Computed values

Compound & Symmetry & System & Theory & Remark & γ_surf [J m⁻²] \\
\hline
Cu2MnGe & I4/mmm & (111) surface & r2SCAN & - & 1.11 \\
HgTe2 & Pa-3 & (211) surface & r2SCAN+rVV10 & perhaps lowered by a distortion & 0.25 \\
O1 Sc3 Zn3(110) slab & Fd-3m, no. 227 & - & r2SCAN & - & 1.56 \\
Bi1 Sc2 Se1(10-14) slab & R-3m, no. 166 & - & r2SCAN & - & 0.45 \\
AgCdAuGeTe4 & I-4 & (105) surface & r2SCAN & - & 0.30 \\
Mg1 N4 Si2 Zn1(10-1) slab & P2_1, no. 4 & - & r2SCAN & - & 2.16 \\
Be3 Mg1 Te4(102) slab & I-42m, no. 121 & - & r2SCAN & - & 0.37 \\
HfN & P63/mmc & (20-21) surface & PBEsol & - & 2.23 \\